Calculated properties

With r2SCAN+U, we obtain for Li₄Co₃O₇ in #8 a mean atomic volume of 8 Å^3/atom. With r2SCAN+U, we obtain for Ca₂CoFeO₆ in #14 a D_calc of 4.54 g/cm^3 and a N(EF) of 0.02 per eV per atom. Calculations on SrAlBO₄ in #82 with r²SCAN yield a total magnetic moment per atom of 0.0 μ_B/atom. With r2SCAN+rVV10, we obtain for WOF₂ in #46 a largest local moment of 0.64 Bohr magnetons, a μ_0M_s of 0.00 T and an energy of the lowest non-ferromagnetic order relative to the ferromagnetic state of -123 meV per magnetic atom. Calculations on BaLaRh₄P₄ in #123 with r²SCAN yield a D_calc of 7.18 g/cm^3, a formation energy with respect to competing phases of 27 meV per atom, a cohesive energy of 5.27 eV/atom and a N(EF) of 0.50 per eV per atom. Calculations on La2MnSiN4 in I-4 with r²SCAN yield a largest local moment of 3.61 Bohr magnetons, a μ_0M_s of 0.00 T and an energy of the lowest non-ferromagnetic order relative to the ferromagnetic state of -93.3 meV per magnetic atom. With r2SCAN+rVV10, we obtain for AlBS₃ in #12 a ΔEf of -0.8 eV/atom. Calculations on KThBe₂As₃ in #107 with PBE yield a ΔEf of -0.6 eV/atom.